| crystal | symmetry | system | functional | remark | result | measured |
|---|---|---|---|---|---|---|
| 2H-SnS2 | P-3m1 | freestanding sheet, 2-layer | rVV10 | - | electron affinity 5.53 eV | SnS2 (P-3m1): electron affinity 4.16 eV (single crystal, 300 K, slight surface contamination, possible band bending, XPS and IPES) |
| FeCo2Pt | Pmmm | - | MACE-MPA-0 (machine-learned potential) | - | bulk modulus 189 GPa | - |
| NbZrO4 | P-4m2 | neutral missing O atom (v_O) (4-fold site), biaxially strained by -2.4% in the (001) plane, supercell of 24 atoms, pure-element chemical potentials | DFT (PBEsol) | - | formation energy 4.22 eV | - |
| SnSi2(010) surface | Imm2 | 18.4-Å-thick slab passivated with hydrogen | BLYP | - | electron affinity 3.71 eV | - |
| InGa5As2Sb4 | P3m1 | neutral missing Sb atom (v_Sb) (site 4 of 4), pure-element reservoirs, 36-atom supercell | DFT-LDA | doubtful | formation energy 2.75 eV | - |
| Mg2Cl3Br | P-6m2 | (11-20) surface, 4.3 Å film | PBE+D3(BJ) | doubtful: it includes the strain energy of another functional's geometry | surface energy 0.14 J/m2 | - |
| AgInSe2 | P3m1 | - | MACE-MPA-0 (machine-learned potential) | - | formation energy -0.37 eV/atom | AgInSe2 (I-42d): formation enthalpy -241.8 kJ/mol |
| Bi2ScSbSe2Te4 | - | neutral Sb antisite on the Bi site (Sb_Bi) (6-fold site) in a sheet, pure-element reservoirs, 20-atom supercell | MACE-MPA-0 (machine-learned potential) | - | formation energy 0.38 eV | - |
| ZrTiHf2C2N2 | P4/mmm | neutral missing Ti atom (v_Ti), pure-element reservoirs, 32-atom supercell | r2SCAN meta-GGA | - | formation energy 4.15 eV | - |
| WMoO6 | Pc | substitutional Ta impurity at the W site (Ta_W), 1/4 substitution | DFT (PBEsol) | doubtful: the moment doesn't fit the electron count, so bands are partly filled on this k-mesh | net spin moment of the cell 0.530 μB; largest spin moment on one atom 0.054 μB | - |
| Nb4AsP3 | Pmm2 | neutral missing P atom (v_P) (site 3 of 3), supercell size: 32 atoms | r2SCAN meta-GGA | - | density of states within about 0.4 eV of the Fermi level 0.340 states/eV per atom | - |
| delafossite CuRhO2(11-20) surface | - | 9.2 Å thick film | PW91 | doubtful: it includes the strain energy of another functional's geometry | surface energy 1.40 J/m2 | - |
| RhPt | R-3m | neutral O at an interstitial site (O_i), 32-site supercell, μ_Pt at the Pt-rich limit | optB88-vdW | doubtful: it includes the strain energy of another functional's geometry | formation energy 2.68 eV | - |
| Se | P3_121 | - | r2SCAN+D3(BJ) | - | mean electron effective mass 0.12 m_e | - |
| CsTlClI | P4mm | - | MACE-MPA-0+D3(BJ) (machine-learned potential) | - | formation energy -1.51 eV/atom | - |
| L12 ScIn3(111) surface | - | 5.1 Å thick film | DFT-LDA | doubtful: it includes the strain energy of another functional's geometry | surface energy 0.93 J/m2 | - |
| GaNbS2Se2 | Pm | freestanding sheet, 2-layer | HSE03 | doubtful | ionization energy 5.55 eV | - |
| WMoSi4 | Fddd | Pb substituting for Mo, 1 in 4 | DFT (PBEsol) | - | substitution energy 7.86 eV | - |
| Sr2TiTaO6 | P4/mmm | neutral H at an interstitial site (H_i), pure-element reservoirs, 30-atom supercell | DFT (PBE) | - | formation energy 2.79 eV | - |
| WMo5 | P4/mmm | neutral C at an interstitial site (C_i), supercell size: 24 atoms | WC | - | density of states within about 0.4 eV of the Fermi level 0.647 states/eV per atom | - |
| HfZr3C4 | Cmmm | at a (110) biaxial strain of -2.4% | r2SCAN meta-GGA | - | density of states within about 0.4 eV of the Fermi level 0.130 states/eV per atom | - |
| WMoSe4 | P-6m2 | neutral Mo vacancy, 24-atom cell, from the pure elements | PBE+D3(BJ) | - | formation energy 5.28 eV | - |
| In2Al3P2As3 | Cm | - | DFT (PBEsol) | - | calculated widest gap near the Fermi level 0.809 eV; calculated gap between filled and empty levels 0.809 eV | - |
| gamma-AlH3(010) surface | - | 3.7 Å thick film | PBEsol+D3(BJ) | - | ionization energy 5.94 eV | - |